Formula	Space group	Case	Method	Remark	Result
Al5N2P2As	R3m	neutral missing N atom (site 1 of 2), periodic cell with 30 atoms	AM05	-	density of states within about 0.4 eV of the Fermi level 0.133 states/eV per atom
C49 HfSi2	-	-	DFT (LDA)	-	density of states within about 0.4 eV of the Fermi level 0.244 states/eV per atom
TaNb2N3	P-6m2	-	DFT-r2SCAN	-	density of states within about 0.4 eV of the Fermi level 0.083 states/eV per atom
Hf8Al3Ge	P422	Zn substituting for Al (site 2 of 3), 1 in 6	revPBE	-	density of states within about 0.4 eV of the Fermi level 0.869 states/eV per atom
lautite (CuAsS)	Pnma	-	PBEsol+D3(BJ)	-	density of states within about 0.4 eV of the Fermi level 0.101 states/eV per atom
YCo2Ge2	I4/mmm	Si dopant on a Ge site, substitution level 1/10	DFT-r2SCAN	-	density of states within about 0.4 eV of the Fermi level 0.564 states/eV per atom
V3Ta2NbC6	P-6	-	DFT-PBE	-	density of states within about 0.4 eV of the Fermi level 0.512 states/eV per atom
TaMo	Cmmm	Sc substituting for Ta, 1 in 16	DFT-PBEsol	-	density of states within about 0.4 eV of the Fermi level 0.774 states/eV per atom
Mg2Pb	P-3m1	neutral native Mg interstitial, periodic cell with 27 atoms	DFT-r2SCAN	-	density of states within about 0.4 eV of the Fermi level 0.380 states/eV per atom
HfTe2	P-3m1	Ti dopant on a Hf site, substitution level 1/9	DFT (LDA)	-	density of states within about 0.4 eV of the Fermi level 0.326 states/eV per atom
fcc Pt	-	-	SCAN	-	density of states within about 0.4 eV of the Fermi level 1.462 states/eV per atom
FeCuIr4Se8	F-43m	-	DFT-r2SCAN	not the ground state	density of states within about 0.4 eV of the Fermi level 0.390 states/eV per atom; spin polarisation near the Fermi level -28.11 %; largest spin moment on one atom 3.436 μB